Task: estimate the rigid-ion Morse (force field) result for SrCaTi2O6 (P4/mmm, No. 123).
Answer: volume per atom 11.7 Å3/atom